Computed values

According to PBEsol, Ti2WHfO8 (space group No. 25) has an average DOS within approximately ±0.4 eV of the Fermi level of 0.139 states/eV per atom.
At the PBE level, a Te_{As} center (next to 2 Al and 2 Ga) in AlGa2As3 (space group No. 44) (substituted fraction x = 1/15) (remark: doubtful) shows a ΔE_sub of 0.9 eV.
According to PBE, a neutral V_{Al} center in ordered In0.5Ga0.25Al0.25N (space group No. 82) (32-atom supercell, referenced to the pure elements) (remark: doubtful: it includes the strain energy of another functional's geometry) has an energy of formation of 9.2 eV.
At the HSE06 level, a K_{Ba} center (12-fold site) in Nb2SrBa3O9 (space group No. 164) (substituted fraction x = 1/6) shows a calculated largest energy gap near the Fermi level of 3.712 eV and a calculated highest occupied to lowest unoccupied eigenvalue gap of 0.000 eV.
According to PBE, WTiO5 (space group No. 31) has a compression modulus of 126 GPa.
According to vdW-DF-C09, a neutral V_{Mg} center in MgSiAs2 (space group No. 166) (calculated in a cell of 52 atoms) has an average DOS within approximately ±0.4 eV of the Fermi level of 0.398 states/eV per atom.
According to PBEsol, a neutral V_{Pt} center (site 2 of 2) in PdPt3Fe12 (space group No. 139) (calculated in a cell of 32 atoms) has an average DOS within approximately ±0.4 eV of the Fermi level of 1.186 states/eV per atom, a near-E_F spin polarization of -41.09 %, a net magnetic moment of the simulation cell (spin only) of 65.64 μB and a maximum atom-resolved spin moment of 2.675 μB.
According to PBEsol, a neutral Cu vacancy in Be4CuZn (space group F-43m) (48-atom cell, from the pure elements) (remark: doubtful: it includes the strain energy of another functional's geometry) has an energy of formation of 2.4 eV.
At the PBEsol level, In substituting for Mo (site 2 of 2) in δ-MoN (space group P63mc) (1 in 16) shows a length of lattice vector a of 5.709 Å, a c-axis length of 5.669 Å, a ⟨d⟩ from the doped site to its 6 NNs of 2.275 Å and a change in cell volume per atom of 1.673 %.
At the MACE-MPA-0 (machine-learned potential) level, ordered GeTe0.75S0.25 (space group No. 160) shows a volume per atom of 27 A^3/atom.
At the HSE06@PBE level, the (10-10) surface of MgS (space group P63mc) (7.0 Å film) shows an E_vac − E_CBM of 3.6 eV.
According to LDA, AuGa (space group Pnma) has an average DOS within approximately ±0.4 eV of the Fermi level of 0.239 states/eV per atom.
According to PBEsol, a neutral Al_{Ga} center (site 4 of 4) in ordered Ga0.5Al0.5P0.75As0.25 (space group No. 6) (calculated in a cell of 32 atoms) has an average outward relaxation of the first-neighbor shell around the defect of 0.003 Å and a maximum host-atom displacement Δr_max of 0.011 Å.
According to r2SCAN, ordered Al0.5In0.25Ga0.25Se (space group No. 23) has an average DOS within approximately ±0.4 eV of the Fermi level of 0.056 states/eV per atom.
At the HSE06 level, a (100) film of ZrO2 (about 9 Å thick, with Hf for the outermost Zr) shows a calculated lowest direct bandgap of 4.680 eV.
According to WC, Fe (110) (space group No. 225) (4.8-Å-thick slab) (remark: doubtful) has an average DOS within approximately ±0.2 eV of the Fermi level of 1.923 states/eV per atom.